First-principles data

Task: estimate the r2SCAN+SOC result for a (10-10)-oriented Ca3AuIn3Ge2 surface (P-62m, No. 189) (film thickness 19.0 Å) (remark: doubtful: it includes the strain energy of another functional's geometry).
Answer: surface energy 0.85 J/m²